Simulation summary

When the reaction O-H* + Sn(OMe)4 → O-Sn(OMe)3* + MeOH (first ligand exchange) on amorphous InGaZnO4 with 6.9 OH per nm² (1.16 nm² cell) is calculated with r²SCAN+rVV10 (remark: one patch of a glass that a learned potential made), the TS bond length of the new H-O bond is 1.42 Å, the TS bond length of the new Sn-O bond is 2.11 Å, the TS bond length of the scissile O-H bond is 1.06 Å, the TS bond length of the scissile Sn-O bond is 2.07 Å and the lower bound for the imaginary frequency ν‡ at the saddle point is 660 cm⁻¹. When the reaction SiH3Cl(g) → SiH3* + Cl* (dissociative adsorption; SiH3 goes to the Ge atom and Cl to the Sn atom) at the two atoms of one dimer (bare Ge and bare Sn) on otherwise H-passivated Ge(001)-2×1 surface (2.56 nm² cell) is calculated with transition-state theory on rev-vdW-DF2//r²SCAN+rVV10 (remark: r2SCAN+rVV10 missed its lab check on barriers; a lower path may exist), the log10 of the rate in s⁻¹ per unoccupied site for gas-phase reactant at 1 Torr crossing the barrier at 300 °C is -1.5, the log10 of the rate in s⁻¹ per unoccupied site for gas-phase reactant at 1 Torr crossing the barrier at 400 °C is -0.9, the log10 of the rate in s⁻¹ per unoccupied site for gas-phase reactant at 1 Torr crossing the barrier at 500 °C is -0.5, the log10 of the rate coefficient in s⁻¹ for crossing the barrier out of the adsorbed state at 300 °C is 6.0, the log10 of the rate coefficient in s⁻¹ for crossing the barrier out of the adsorbed state at 400 °C is 7.0 and the log10 of the rate coefficient in s⁻¹ for crossing the barrier out of the adsorbed state at 500 °C is 7.7. When W impurity at the Sigma 3 (111) symmetric tilt boundary about [11̄0] in bcc Mo (substituting for Mo 2.9 Å from the boundary plane, one solute atom per 0.69 nm²) is calculated with DFT (r2SCAN) (remark: this method missed its lab check), the E_seg vs. substitutional solute in bulk Mo (E_seg < 0: segregation favored) is 0.00 eV. When a threefold-coordinated Si atom (O_3≡Si•) near the interface of SiO₂ on Si(001) (model 3) (3.6 Å into the amorphous SiO2 from interface 2, total charge 0, reaction: Si• + H2S → Si-SH + H) is calculated with RPBE (remark: one path at one site in one model; no saddle lies above both ends; not checked against measurements), the activation energy of the forward reaction is 0.27 eV and the E_TS − E_FS is 0.00 eV.